DFT results

* GaB3Sb2As2 (Cm), -1% uniaxial strain along [010]: DFT-r2SCAN atomic volume 17.9 Å³ per atom
* Sc2Se3 (C2/m): DFT-HSE06 calculated energy gap 1.57 eV; vs experiment: Sc2Se3 (Fddd): band gap 2.13 eV
* BaCa2Si6 (R-3): DFT (LDA) atomic volume 21.7 Å³ per atom
* Pd2AlSn3 (Pn-3m): DFT-HSE06 bulk modulus 95 GPa
* CaZnGe (P6_3/mmc): DFT-PBEsol atomic volume 21.0 Å³ per atom
* LaMo5 (P4/mmm): DFT (LDA) electronic density of states near the Fermi level (within about 0.2 eV) 1.026 states/eV per atom
* NaBeP (P-6m2): RPA@r²SCAN formation energy from the elements -0.60 eV/atom
* NbSe2 (P6_3/mmc), on the lattice of CuSe2: rev-vdW-DF2 calculated energy gap 0.00 eV; vs experiment: unstrained NbSe2 (P63/mmc): band gap 0 eV (a metal, no gap)
* W2OF8 (C2/m), +1.2% biaxial strain in the (001) plane: rVV10 (remark: without LO-TO splitting) highest Γ-point phonon frequency 804 cm-1
* ScAuGe (F-43m), +0.8% uniaxial strain along [111]: GW (G0W0@HSE06) calculated energy gap 0.43 eV
* Cs2SnCl4Br2 (C2/m): DFT-PBEsol (remark: without LO-TO splitting) highest Γ-point phonon frequency 281 cm-1
* Cd2SnSiAs4 (I-42m), +1.2% uniaxial strain along [100]: DFT (LDA) atomic volume 25.3 Å³ per atom
* Bi3AsS2Se4 (Cm): HSE06+D3(BJ) lowest optical phonon frequency at Γ (imaginary shown as negative) 28.55 cm-1
* Zn3Si (P6_3/mmc): HSE12s atomic volume 15.9 Å³ per atom
* H4SnN2F2 (C2/m): DFT (LDA) formation energy from the elements -1.37 eV/atom
* Bi4SeTe5 (R-3m), -0.8% uniaxial strain along [1-100]: rVV10 (remark: without LO-TO splitting) highest Γ-point phonon frequency 140 cm-1